Simulation summary

Formula  Space group  Functional  E_form [eV/atom]
CsAgCdO2  C2/m  GGA-PBEsol  -0.73